First-principles data

RPBE on rescaled r2SCAN geometries predicts that C trapped at a vacancy of Al in CuAl2 in I4/mcm (C next to 4 Al, including the vacancy's formation, C taken from CH4 with release of H2, removed Al referred to the pure element) (remark: not checked against measurements) has a solution energy without ZPE correction of 3.63 eV and an energy of dissolution (r2SCAN ZPVE included) of 3.09 eV.